Calculated properties

| Compound | System | Method | Remark | 0 K thermochemical threshold energy [eV] |
|---|---|---|---|---|
| the gas-phase ion-pair formation e⁻ + MgF2 → MgF⁺ + F⁻ + e⁻ | - | B2GP-PLYP-D3(BJ)//ωB97X-D3(BJ) | not checked against measurements | 10.47 |
| ion-pair production in the gas phase (e + TaF₅(NH₃) → NH₃⁺ + TaF₅⁻ + e) | - | r2SCAN-D4//ωB97X-D3(BJ) | not checked against measurements | 10.19 |
| gas-phase dissociative ionization e⁻ + Hf(MeCp)2Me → Hf(MeCp)Me⁺ + MeCp + 2 e⁻ | - | B2GP-PLYP-D3(BJ)//ωB97X-D3(BJ) | not checked against measurements | 10.76 |
| gas-phase dissociative electron attachment e⁻ + Ir(Me-amd)(C2H4)2 → Ir(C2H4)2⁻ + Me-amd | Me-amd: N,N'-dimethylacetamidinato | PBE0-D3(BJ)//ωB97X-D3(BJ) | not checked against measurements | 2.64 |
| ion-pair production in the gas phase (e + SiCl₂(NCO) → SiCl₂⁺ + NCO⁻ + e) | - | ωB97M-V//ωB97X-D3(BJ) | not checked against measurements | 9.12 |
| gas-phase DEA channel Mo(C₂H₄)(CO)₃ + e⁻ → Mo(C₂H₄)(CO)₂⁻ + CO | - | ωB97M-V//ωB97X-D3(BJ) | not checked against measurements | 0.78 |
| the gas-phase dissociative electron attachment e⁻ + Mg(NMe2) → Mg + NMe2⁻ | - | r2SCAN-D4//ωB97X-D3(BJ) | not checked against measurements | 0.93 |
| electron ionization of gaseous Hf(NCO)₂ with neutral loss of Hf(NCO) to leave NCO⁺ and 2 free electrons | - | ωB97M-V//ωB97X-D3(BJ) | not checked against measurements | 17.00 |
| gas-phase dissociative electron attachment e⁻ + InMe(SH) → In(SH) + CH3⁻ | - | PBE0-D3(BJ)//ωB97X-D3(BJ) | not checked against measurements | 0.93 |
| reaction Mo(PH₃)(g) + e⁻ → Mo⁻(g) + PH₃(g) | - | CCSD(T)//ωB97X-D3(BJ) | not checked against measurements; a species has a lower, rearranged form | -0.56 |
| dissociative ionization of gaseous Fe(O₂CH) by electron impact yielding Fe⁺ + O₂CH + 2 e⁻ | - | B2GP-PLYP-D3(BJ)//ωB97X-D3(BJ) | not checked against measurements; a ground state's spin is unsure | 11.62 |
| the gas-phase dissociative electron attachment e⁻ + 4-NCC6H4NH2 → C7H5N2 (SMILES N#Cc1ccc([NH])cc1) + H⁻ | parent molecule: 4-aminobenzonitrile | PBE0-D3(BJ)//ωB97X-D3(BJ) | not checked against measurements | 3.31 |
| the gas-phase dissociative electron attachment e⁻ + MnOBr2 → MnOBr⁻ + Br | - | ωB97M-V//ωB97X-D3(BJ) | not checked against measurements | -0.66 |
| gas-phase dissociative electron attachment e⁻ + MoCl2(PMe3) → MoCl2⁻ + PMe3 | - | PBE0-D3(BJ)//ωB97X-D3(BJ) | not checked against measurements | -0.48 |
| electron-impact fragmentation of RuHF₂ gas into the cation RuHF⁺ and the atomic anion F⁻ | - | PBE0-D3(BJ)//ωB97X-D3(BJ) | not checked against measurements | 10.44 |
| gas-phase dissociative electron attachment e⁻ + i-C3F7OCH3 → CH3OCFCF3 + CF3⁻ | parent molecule: heptafluoroisopropyl methyl ether | PBE0-D3(BJ)//ωB97X-D3(BJ) | not checked against measurements | 1.98 |
| process TaFCl₂(g) + e⁻ → TaCl₂(g) + F⁺(g) + 2e⁻ | - | ωB97M-V//ωB97X-D3(BJ) | not checked against measurements; a ground state's spin is unsure; spin-contaminated | 23.99 |
| the gas-phase dissociative ionization e⁻ + InCl(NH2) → In(NH2)⁺ + Cl + 2 e⁻ | - | CCSD(T)//ωB97X-D3(BJ) | not checked against measurements | 10.11 |
| gas-phase dissociative ionization e⁻ + Ru(acac)2(CO)2 → Ru(acac)2(CO) + CO⁺ + 2 e⁻ | acac: acetylacetonato | r2SCAN-D4//ωB97X-D3(BJ) | not checked against measurements | 15.85 |
| gas-phase dissociative electron attachment e⁻ + GaMe(iBu) → GaMe + iBu⁻ | - | r2SCAN-D4//ωB97X-D3(BJ) | not checked against measurements | 1.38 |
| gas-phase dissociative electron attachment e⁻ + BH2(OSiMe3) → BH(OSiMe3) + H⁻ | - | PBE0-D3(BJ)//ωB97X-D3(BJ) | not checked against measurements | 3.58 |
| the gas-phase dissociative electron attachment e⁻ + ZrCl2 → ZrCl⁻ + Cl | - | r2SCAN-D4//ωB97X-D3(BJ) | not checked against measurements | 4.39 |
| gas-phase dissociative electron attachment e⁻ + RhCp(NMe3) → Rh(NMe3)⁻ + Cp | - | PBE0-D3(BJ)//ωB97X-D3(BJ) | not checked against measurements | 3.18 |
| gas-phase dissociative ionization e⁻ + GeMeCl → GeCl⁺ + CH3 + 2 e⁻ | - | ωB97M-V//ωB97X-D3(BJ) | not checked against measurements | 10.02 |
| gas-phase dissociative ionization e⁻ + Zr(NH2)(NMe2)2 → Zr(NMe2)2⁺ + NH2 + 2 e⁻ | - | B2GP-PLYP-D3(BJ)//ωB97X-D3(BJ) | not checked against measurements | 9.83 |
| gas-phase dissociative electron attachment e⁻ + ZnEt(OSiMe3) → ZnEt⁻ + OSiMe3 | - | B2GP-PLYP-D3(BJ)//ωB97X-D3(BJ) | not checked against measurements | 3.91 |
| gas-phase dissociative electron attachment e⁻ + Mo(MeCp)(CO) → Mo(CO)⁻ + MeCp | - | B2GP-PLYP-D3(BJ)//ωB97X-D3(BJ) | not checked against measurements; a ground state's spin is unsure; spin-contaminated | 3.78 |
| the gas-phase dissociative electron attachment e⁻ + tBuNHNH2 → NHtBu + NH2⁻ | parent molecule: tert-butylhydrazine | r2SCAN-D4//ωB97X-D3(BJ) | not checked against measurements | 1.84 |
| gas-phase dissociative electron attachment e⁻ + Bi(NMe2)2 → Bi(NMe2) + NMe2⁻ | - | B2GP-PLYP-D3(BJ)//ωB97X-D3(BJ) | not checked against measurements; a ground state's spin is unsure | 1.01 |
| gas-phase DEA channel SiH₂(NH₂) + e⁻ → SiH₂⁻ + NH₂ | - | ωB97M-V//ωB97X-D3(BJ) | not checked against measurements | 2.37 |
| gas-phase dissociative ionization e⁻ + Ta(iPr)F4 → Ta(iPr)F3 + F⁺ + 2 e⁻ | - | ωB97M-V//ωB97X-D3(BJ) | not checked against measurements | 23.47 |
| process CHClBrI(g) + e⁻ → CHClBr(g) + I⁺(g) + 2e⁻ | - | ωB97M-V//ωB97X-D3(BJ) | - | 12.15 |